Calculated properties

| Compound | Symmetry | Case | Theory | Remark | Result | observed |
|---|---|---|---|---|---|---|
| tungsten molybdenum nitride (WMoN) | P4/nmm, #129 | - | r2SCAN | - | crystallographic density D_x 13.62 g cm⁻³; average nearest-neighbor distance ⟨d_NN⟩ 2.148 Å; unit-cell edge length a 3.032 Å; cell parameter along the c axis 7.794 Å; mean W-site bond distance (CN = 5) 2.184 Å | - |
| strontium bismuth sulfide (SrBi2S6) | P-31m, #162 | - | HSE06 | - | average volume per atom 28 Å³/atom | - |
| titanium tantalum aluminum carbide (Ti2TaAlC2) | P3m1, #156 | - | MACE-MPA-0 (machine-learned potential) | without LO-TO splitting | highest-frequency Γ mode without LO–TO splitting 660 1/cm | - |
| Ta-Co compound TaCo5 | Cmmm, #65 | - | r2SCAN+rVV10 | - | E_f 0.0 eV per atom | - |
| rutile SnO2 | P42/mnm | -3% uniaxial strain along [001] | r2SCAN+rVV10 | - | calculated energy gap 1.8 eV | SnO2 (P42/mnm): band gap = 3.6 eV (n-type) |
| Ag-Au-Zn compound Ag2AuZn3 | R-3m, #166 | - | LDA | - | mean density of states in a window of roughly ±0.2 eV centred on E_F 0.277 states/eV per atom | - |
| CsNbF3 | Pm-3m | - | GAM | - | average volume per atom 18 Å³/atom | - |
| Pb2ClF5 | I4mm, #107 | - | HSE06 | without LO-TO splitting | highest-frequency Γ mode without LO–TO splitting 503 1/cm | - |